DFT results

formula & space group & functional & remark & electron band mass [mₑ] \\
\hline
NaScPoTe & R$\bar{3}$m & DFT-r2SCAN & - & 0.60 \\
CuIrGeS4 & Imma & optB88-vdW & - & 0.43 \\
GaAlTeSSe & P1 & DFT-r2SCAN & - & 0.34 \\
NaIrSe$_2$ & P$\bar{3}$m1 & DFT-r2SCAN & - & 0.32 \\
Pb$_6$S$_3$SeTe$_2$ & C2/m & DFT-r2SCAN & doubtful & 0.16 \\
BeZn$_4$Se$_2$Te$_3$ & Cm & DFT-PBEsol & - & 0.11 \\
NaInTe$_2$ & C2 & DFT (LDA) & - & 0.09 \\
Mg2TaN3 & C2/m & DFT-PBEsol & - & 0.38 \\